At the PBEsol + transition-state theory with r2SCAN vibrations level, Os$_{2}$Al$_{3}$ in No. 139 (stoichiometric compound) (remark: the same calculation in r2SCAN missed its lab check on diffusion in compounds; a lower path may exist; uses lower magnetic states in which it wasn't relaxed) shows an activation energy for net-transport (non-tracer) diffusion of Os in the basal plane at 300 °C of 4.22 eV, a base-10 logarithm of the in-plane (basal) diffusion coefficient of Os for net transport rather than tracer motion, in cm²/s, at 100 °C of -59.5, a base-10 logarithm of the in-plane (basal) diffusion coefficient of Os for net transport rather than tracer motion, in cm²/s, at 300 °C of -39.7 and a base-10 logarithm of the in-plane (basal) diffusion coefficient of Os for net transport rather than tracer motion, in cm²/s, at 400 °C of -34.2. At the PBEsol + transition-state theory with r2SCAN vibrations level, OsSi in Pm-3m (0.2 at.% excess Si) (remark: the same calculation in r2SCAN missed its lab check on diffusion in compounds; a lower path may exist) shows an activation energy for net-transport (not tracer) diffusion of Os at 300 °C of 3.32 eV, a base-10 logarithm of the net-transport diffusion coefficient of osmium, as distinct from its tracer value, in cm²/s at 100 °C of -53.0, a base-10 logarithm of the net-transport diffusion coefficient of osmium, as distinct from its tracer value, in cm²/s at 300 °C of -37.3 and a base-10 logarithm of the net-transport diffusion coefficient of osmium, as distinct from its tracer value, in cm²/s at 400 °C of -33.0.